When the (110) facet of zinc-blende BP (thickness t = 9.5 Å) is calculated with DFT (LDA), the CBM depth below vacuum is 5.38 eV.

We ran PBE0+D3(BJ) on the (010) facet of ordered Ge0.5Si0.5O2 (space group P2_1/c) (thickness t = 4.4 Å) and found that its CBM depth below vacuum is 4.76 eV.

We ran DFT-PBEsol on a (11-20) film of YAlO3 (about 8 Å thick (on the ordered crystal's own axes)) and found that its CBM depth below vacuum is 2.52 eV.

We ran DFT (LDA) on the (010) surface of orthorhombic MgSiN2 (space group Pna21) (13.0 Å film) and found that its CBM depth below vacuum is 2.58 eV.

We ran PBE+D3(BJ) on a sheet of W2S3Se (space group Pm) (1 layer) (remark: doubtful) and found that its CBM depth below vacuum is 3.46 eV.

When the (100) facet of F4 Ga1 Rb1 (space group I-4m2) (thickness t = 3.7 Å) is calculated with HSE06@PBE, the CBM depth below vacuum is 2.66 eV.

When the (110) facet of rutile HfO2 (thickness t = 10.4 Å) is calculated with DFT-PBE, the CBM depth below vacuum is 4.17 eV. When HfO2 (phase not stated) is measured, the electron affinity is 2.5 eV.

We ran WC on the (110) facet of S2 Sn1 (space group I-42d) (thickness t = 13.6 Å) and found that its CBM depth below vacuum is 5.04 eV. In experiments on S2 Sn1 (P-3m1), the electron affinity is 4.16 eV (single crystal, 300 K, slight surface contamination, possible band bending, XPS and IPES).

We ran DFT-PBEsol on the (010) facet of Ba1 Br1 Sb1 (space group Fdd2) (thickness t = 12.8 Å) and found that its CBM depth below vacuum is 3.35 eV.

When the (11-20) facet of Br1 P1 Sb1 Tl1 (space group R3m) (thickness t = 6.0 Å) is calculated with DFT-PBEsol, the CBM depth below vacuum is 3.63 eV.

We ran DFT-PBE on the (010) facet of Al5 As6 In1 (space group Cm) (thickness t = 12.2 Å) and found that its CBM depth below vacuum is 4.28 eV.

When the (010) facet of Cl6 Na3 Sc1 (space group P2_1/c) (thickness t = 10.8 Å) is calculated with RPBE, the CBM depth below vacuum is 3.41 eV.

When the (11-20) surface of Al2O3 (space group R-3) (9.6 Å film) is calculated with DFT-r2SCAN, the CBM depth below vacuum is 3.14 eV. Experimentally, Al2O3 (phase not stated) has an electron affinity of 1.35 eV.

When the (110) facet of cubic AlP (thickness t = 5.8 Å) is calculated with PW91, the CBM depth below vacuum is 5.22 eV.

When an isolated sheet of hexagonal GeSb2Te4 (space group R-3m) (thickness 1 layer) is calculated with DFT-HSE06, the CBM depth below vacuum is 4.04 eV.

We ran DFT (LDA) on an isolated sheet of ordered In0.5Ga0.5Se (space group P3m1) (3-layer slab) (remark: doubtful) and found that its CBM depth below vacuum is 5.02 eV.

We ran DFT-PBEsol on the (010) surface of FeSbS (space group P21/c) (11.7 Å film) (remark: doubtful) and found that its CBM depth below vacuum is 4.67 eV.

When the (111) facet of antifluorite Li2S (space group Fm-3m) (thickness t = 16.5 Å) is calculated with DFT-PBE, the CBM depth below vacuum is 1.05 eV.

When an isolated sheet of Br3 Sb1 (space group C2/m) (thickness 1 layer) is calculated with RPBE+D3, the CBM depth below vacuum is 3.77 eV.

When an isolated sheet of Hf1 S1 Se1 (space group P3m1) (thickness 1 layer) is calculated with PBE+D3(BJ), the CBM depth below vacuum is 4.97 eV.

We ran r²SCAN+rVV10 on an isolated sheet of Mg1 O6 Sn5 (space group Cm) (thickness 1 layer) (remark: doubtful) and found that its CBM depth below vacuum is 2.68 eV.

When the (010) facet of Ca1 Mg1 Si1 (space group Pnma) (thickness t = 8.8 Å) is calculated with revPBE+D3(BJ), the CBM depth below vacuum is 3.08 eV.

We ran rVV10 on a sheet of WSTe (space group R3m) (1 layer) (remark: doubtful) and found that its CBM depth below vacuum is 3.12 eV.

When the (100) facet of As2 In3 P1 (space group C2) (thickness t = 6.3 Å) is calculated with SCAN, the CBM depth below vacuum is 4.58 eV.

When the (010) surface of GeSi3 (space group Pmc21) (20.1 Å film, hydrogen-capped) is calculated with DFT-PBEsol, the CBM depth below vacuum is 3.84 eV.

We ran DFT-PBEsol on the (11-20) surface of GaAl3N4 (space group P3m1) (4.7 Å film) and found that its CBM depth below vacuum is 3.65 eV.

When the (11-20) facet of ordered In0.4Ga0.6As0.8Sb0.2 (space group R3m) (thickness t = 8.4 Å) is calculated with DFT (LDA), the CBM depth below vacuum is 4.04 eV.

We ran PBE+D3(BJ) on the (0001) facet of quartz (SiO2) (space group P3_221) (thickness t = 9.1 Å) and found that its CBM depth below vacuum is 4.20 eV. Experiment gives SiO2 (phase not stated) an electron affinity of 0.9 eV.

When the (11-20) facet of Ge1 Si2 (space group P3m1) (hydrogen-terminated film, 7.8 Å thick) is calculated with rSCAN, the CBM depth below vacuum is 3.39 eV.

We ran DFT-PBE on the (001) facet of Mg1 O3 Si1 (space group C2/m) (thickness t = 22.2 Å) and found that its CBM depth below vacuum is 3.34 eV.

When the (010) facet of Al2 In2 N3 P1 (space group Cm) (thickness t = 8.8 Å) is calculated with DFT-PBEsol, the CBM depth below vacuum is 4.49 eV.

When the (11-20) facet of As3 Ga1 In2 (space group P3m1) (thickness t = 8.4 Å) is calculated with DFT-PBEsol, the CBM depth below vacuum is 4.00 eV.